Computed values

Within PBEsol, SrCu (Pnma, #62) is found to have an electronic density of states near the Fermi level (within about 0.4 eV) of 0.551 states/eV per atom.
Within r²SCAN+rVV10, Co substituting for Rh (5-fold site) in La2Rh3ZnSi4 (P-4m2, #115) (1-in-12 replacement) is found to have an electronic density of states near the Fermi level (within about 0.4 eV) of 0.575 states/eV per atom.
Pt2Te3 (R-3m, #166) was studied in N12, where its electronic density of states near the Fermi level (within about 0.4 eV) equals 0.372 states/eV per atom.
Within BEEF-vdW, a neutral In antisite on the Te site in Y10In3Te3 (P-62m, #189) (32-site supercell) is found to have an electronic density of states near the Fermi level (within about 0.4 eV) of 0.881 states/eV per atom.
A neutral missing Mo atom in Sc2MoGa5 (I4mm, #107) (32-site supercell) was studied in HSEsol, where its electronic density of states near the Fermi level (within about 0.4 eV) equals 0.325 states/eV per atom.
Tl substituting for Al (next to 10 Al and 2 Si) in Al8Si (I4/mmm, #139) (1-in-64 replacement) was studied in HSEsol, where its electronic density of states near the Fermi level (within about 0.4 eV) equals 0.358 states/eV per atom.
A neutral Ba vacancy in Ba2Pt6GaGe (R-3m) (30-atom cell) was studied in HSE06, where its electronic density of states near the Fermi level (within about 0.4 eV) equals 0.281 states/eV per atom.
Lu substituting for Sr in SrCeI4 (C2/c) (1 in 4) was studied in PBEsol, where its electronic density of states near the Fermi level (within about 0.4 eV) equals 1.328 states/eV per atom, its spin polarization P close to the Fermi level equals 76.57 %, its net spin magnetisation per cell equals 5.757 μ_B and its maximum spin magnetic moment on a single atom equals 1.225 μ_B.
Within rev-vdW-DF2, NbMoSe2Te2 (P-6m2, #187) is found to have an electronic density of states near the Fermi level (within about 0.4 eV) of 0.613 states/eV per atom.
Hf substituting for Zr in ZrCoSi (Pnma, #62) (1-in-8 replacement) was studied in rev-vdW-DF2, where its electronic density of states near the Fermi level (within about 0.4 eV) equals 0.704 states/eV per atom.
W2V2S7Se (P3m1, #156) was studied in r²SCAN+D3(BJ), where its electronic density of states near the Fermi level (within about 0.4 eV) equals 0.145 states/eV per atom, its spin polarization P close to the Fermi level equals -48.10 % and its maximum spin magnetic moment on a single atom equals 0.940 μ_B.
Within PBEsol, Ta2WCN2 (P1, #1) (remark: doubtful: it relaxed to a cell whose proportions differ from the given one's by over 8%) is found to have an electronic density of states near the Fermi level (within about 0.4 eV) of 0.154 states/eV per atom.